crystal  space group  functional  remark  result
V4PbC2As  P-6m2  HSE06  -  lowest optical phonon at the zone centre (negative if imaginary) 64.30 cm⁻¹
In2AlPAs2  P3m1  PET-OMat-S+D3(BJ) (machine-learned potential)  without LO-TO splitting  highest zone-center phonon 373 cm⁻¹
lutetium fluoride  P6_3/mmc  SCAN  -  electron effective mass 0.45 electron masses
CCl3F3Ge  C2/m  r²SCAN+rVV10+SOC  -  formation energy -1.41 eV per atom